A15 V3Ir | Meep, on r²SCAN | contrast of the mask's dense lines: 92.0 % | mask's difference in best focus between two pitches: 10.5 nm
CsHg2Tl9 in I41/amd | Meep, on r²SCAN | contrast of the mask's dense lines: 94.8 % | mask's difference in best focus between two pitches: 19.1 nm
Sc5ZrCo4 in P4/mmm | Meep, on r²SCAN | contrast of the mask's dense lines: 92.8 % | mask's difference in best focus between two pitches: 13.4 nm
D023 hafnium trialuminide | Meep, on r²SCAN | contrast of the mask's dense lines: 91.1 % | mask's difference in best focus between two pitches: 13.0 nm
rock-salt indium mononitride | Meep, on r²SCAN with the gap of HSE06 | contrast of the mask's dense lines: 95.4 % | mask's difference in best focus between two pitches: 4.4 nm
Mg2Ni2Sn in P4/mbm | Meep, on r²SCAN | contrast of the mask's dense lines: 94.0 % | mask's difference in best focus between two pitches: 12.1 nm
NiPdSn4 in P4/mmm | Meep, on r²SCAN | contrast of the mask's dense lines: 92.6 % | mask's difference in best focus between two pitches: 14.3 nm
Ni2Ru in C2/m | Meep, on r²SCAN | contrast of the mask's dense lines: 93.3 % | mask's difference in best focus between two pitches: 12.0 nm
NdSb2 (neodymium diantimonide) in Cmce | Meep, on r²SCAN+rVV10 | contrast of the mask's dense lines: 92.6 % | mask's difference in best focus between two pitches: 12.2 nm
CsCl-type ruthenium monoaluminide | Meep, on r²SCAN | contrast of the mask's dense lines: 99.9 % | mask's difference in best focus between two pitches: 15.8 nm
A-site-ordered perovskite calcium copper titanium oxide | Meep, on r²SCAN with the gap of HSE06 | contrast of the mask's dense lines: 99.4 % | mask's difference in best focus between two pitches: 7.0 nm
La4Mn3RuSi4 in P-4m2 | Meep, on r²SCAN+rVV10 | contrast of the mask's dense lines: 94.3 % | mask's difference in best focus between two pitches: 8.5 nm
La2CuIn8 in P4/mmm | Meep, on r²SCAN | contrast of the mask's dense lines: 93.2 % | mask's difference in best focus between two pitches: 16.8 nm
ScZr3O in Pm-3m | Meep, on r²SCAN | contrast of the mask's dense lines: 94.1 % | mask's difference in best focus between two pitches: 14.0 nm
MgNbN2 in R-3m | Meep, on r²SCAN | contrast of the mask's dense lines: 99.4 % | mask's difference in best focus between two pitches: 14.6 nm
Y2Au2In in P4/mbm | Meep, on r²SCAN | contrast of the mask's dense lines: 95.9 % | mask's difference in best focus between two pitches: 8.6 nm